Computed values

DFT-PBEsol run on WMnAs (space group P4/nmm) finished: density of states within about 0.2 eV of the Fermi level = 1.001 states/eV per atom
DFT-HSE06 run on 2H-WTe2, freestanding sheet, thickness of 2 layers finished: theoretical smallest direct gap = 1.537 eV
PBE0@PBE run on beta-Ge3N4 (space group P63/m) finished: theoretical smallest direct gap = 4.174 eV
r2SCAN+rVV10 run on Sn2S2SeTe (space group P3m1, no. 156), Bi dopant on a Sn site (Bi(Sn)) (next to 3 Se and 3 Te), (0001) biaxial strain ε∥ = -0.75% (ordered-cell indexing), 12.5% Bi finished: density of states within about 0.4 eV of the Fermi level = 0.271 states/eV per atom
DFT-PBEsol run on Sr3CrN3 (space group P63/m, no. 176), (0001) facet, 10.4 Å thick film finished: surface energy = 0.70 J/m²
DFT-PBEsol run on K3Ta2NbO9 (space group P4/mmm), neutral K vacancy (site 2 of 2), 30-atom cell finished: mean outward shift of the defect site's first shell of neighbours = 0.020 Å, largest shift of a host atom = 0.036 Å
DFT-PBEsol run on In2AlSb2As (space group P3m1, no. 156), Cd dopant on an In site (Cd(In)) (next to 3 As and 1 Sb), 25% Cd doping finished: theoretical gap between filled and empty levels = 0.000 eV
rVV10 run on graphite (C) (space group P63/mmc, no. 194), neutral C vacancy (Vac(C)) (site 2 of 2), +3% biaxial strain in the (0001) plane, 48-atom supercell (remark: doubtful: the cell's symmetry or starting geometry may have kept it from a lower structure) finished: mean outward shift of the defect site's first shell of neighbours = 0.125 Å, largest shift of a host atom = 0.125 Å